Simulation summary

## Nb2C [P-3m1], (11-20) slab, film 12.5 angstroms in thickness
GGA-PBE results
specific surface energy: 2.98 J/m^2

## SnCu2Ag [Cmcm], (001) slab, film 8.8 angstroms in thickness
DFT-LDA results
WF: 4.84 eV